DFT results

Q: What does transition-state theory on rev-vdW-DF2//r2SCAN+rVV10 give for tricarbonyl(cycloheptatriene)molybdenum adsorbed on a full inhibitor layer of butylphosphonic acid (bound by BuPO3H2 + OH* → PC4H10O3* + H2O; 3.4 per nm²) on a-SiO2 (4.1 OH/nm²) (1.45 nm² periodic slab model) (remark: not checked against measurements; one patch of a glass that a learned potential made; the slab has a lower form; with estimated vibrations)?
A: The log10 of the molecular desorption rate constant in s⁻¹ at 150 °C is 12.4.